DFT results

crystal & space group & theory & calculated E_g [eV] \\
\hline
Mo6LuGd3O24 & P1 & HSE & 4.71 \\